First-principles data

When Tl2Li2SeTe (P4mm) is calculated with SevenNet-0 (machine-learned potential), the energy of formation is -0.75 eV per atom.
When Mg1 O4 Sn2 Zn1 (Imm2, No. 44) is calculated with SevenNet-l3i5+D3(BJ) (machine-learned potential), the energy of formation is -1.51 eV per atom.
When Al1 Au1 Se4 Sn1 (C2, No. 5) (C2 atomic arrangement) is calculated with SevenNet-0 (machine-learned potential), the energy of formation is -0.46 eV per atom.
When Ge7 Nb10 (P-31m, No. 162) is calculated with DFT (PBEsol), the energy of formation is -0.54 eV per atom.
When N1 O2 Sc1 Si1 (Imma, No. 74) is calculated with TM (remark: doubtful: it includes the strain energy of another functional's geometry), the energy of formation is -2.38 eV per atom.
When Cu2 H1 P1 Te4 (P1, No. 1) is calculated with PBEsol+D3(BJ) (remark: doubtful: it includes the strain energy of another functional's geometry), the energy of formation is 0.15 eV per atom.
We ran AM05 on La2 S2 Te1 (I4/mmm, No. 139) (remark: doubtful: it includes the strain energy of another functional's geometry) and found that its energy of formation is -1.77 eV per atom.
We ran DFT-LDA on InGa3NSb3 (P3m1) (remark: doubtful: it includes the strain energy of another functional's geometry) and found that its energy of formation is 0.15 eV per atom.
We ran vdW-DF-cx on Co1 Cu1 Sr1 Zn1 (R3m, No. 160) (remark: doubtful: it includes the strain energy of another functional's geometry) and found that its energy of formation is 0.05 eV per atom.
We ran SevenNet-l3i5 (machine-learned potential) on Ga2 In3 N6 Na3 (P-6, No. 174) and found that its energy of formation is 0.15 eV per atom.
When As1 Sc4 Sn1 Te2 (P2/m, No. 10) is calculated with r2SCAN meta-GGA, the energy of formation is -1.27 eV per atom.
We ran DFT-LDA on Hf1 S6 Sn1 V1 (Cm, No. 8) (remark: doubtful: it includes the strain energy of another functional's geometry) and found that its energy of formation is -1.15 eV per atom.
We ran PET-MAD-S 1.6 (machine-learned potential) on As1 Ca1 Cu1 F1 (P4/nmm, No. 129) and found that its energy of formation is -1.95 eV per atom.
We ran OFR2 on Ni1 Ru3 Si5 W1 (P4mm, No. 99) (remark: doubtful: it includes the strain energy of another functional's geometry) and found that its energy of formation is -0.36 eV per atom.
When Ba2CoHgO4 (P2/m) is calculated with DFT (PBEsol), the energy of formation is -1.65 eV per atom.
When Au2 Ga1 Mg2 (Fdd2, No. 43) is calculated with DFT (PBEsol), the energy of formation is -0.43 eV per atom.
When LiCu2F6 (P321) is calculated with r2SCAN meta-GGA, the energy of formation is -2.05 eV per atom.
We ran DFT (PBEsol) on Hg2 Mg3 S1 Te4 (R3m, No. 160) and found that its energy of formation is -0.60 eV per atom.
When C7H5P (Pc, No. 7) is calculated with rVV10, the energy of formation is 0.15 eV per atom.
We ran rev-vdW-DF2 on KOsOCl4 (C2/m) and found that its energy of formation is -1.16 eV per atom.
When NTe (P-6m2) is calculated with HSE06 hybrid DFT (remark: doubtful: it includes the strain energy of another functional's geometry), the energy of formation is 1.76 eV per atom.
We ran PBEsol+D3 on Cl2 H8 Hg1 N4 (C2/m, No. 12) (remark: doubtful: it includes the strain energy of another functional's geometry) and found that its energy of formation is -0.50 eV per atom.
When Au2 In4 Sn1 (I4mm, No. 107) is calculated with OFR2 (remark: doubtful: it includes the strain energy of another functional's geometry), the energy of formation is -0.05 eV per atom.
We ran MACE-MPA-0 (machine-learned potential) on C1 Ga1 Mn1 Nb1 (P-6m2, No. 187) and found that its energy of formation is -0.35 eV per atom.